Simulation summary

Formula & Space group & System & Theory & Remark & Minimum optical phonon frequency ω_min at the Γ point (imaginary modes negative) [cm-1] \\
\hline
TlAs2 & P6/mmm & - & DFT-LDA & - & 53.56 \\
ordered Hf2Te2.5S0.5 & C2/m & - & PET-MAD-S 1.6 (machine-learned potential) & - & 46.21 \\
C5FeO5 & C2/c & at a pressure of 3 GPa & PET-OMAD-S+D3(BJ) (machine-learned potential) & - & 46.26 \\
CaIrAlO6 & P-31c & - & SevenNet-0 (machine-learned potential) & - & 57.42 \\
Ca4Au3Sb & I4/mmm & - & PET-MAD-S 1.6 (machine-learned potential) & - & 39.54 \\
Hf-Pt-Co compound Hf4Pt3Co & Pm & - & SevenNet-0 (machine-learned potential) & - & 38.71 \\
CH7F5N6O2S & P-1 & at a pressure of 1 GPa & CHGNet 0.3.0+D3(BJ) (machine-learned potential) & doubtful: it relaxed to a cell whose proportions differ from the given one's by over 8% & 49.75 \\
CaIn2GeCl6 & R3 & - & PET-OMAD-S (machine-learned potential) & - & 41.04 \\
Ag-Cu compound Ag7Cu & Fm-3m & - & MACE-MPA-0 (machine-learned potential) & - & 49.43 \\
strontium tin telluride Sr2SnTe3 & P-3m1 & - & MACE-MPA-0 (machine-learned potential) & - & 33.13 \\
Ir-Co-Ni-Ga compound IrCo2NiGa4 & R-3m & - & DFT (PBEsol) & - & 79.74 \\
ordered GeS0.5Te0.5 & R3m & - & optB88-vdW & - & 60.32 \\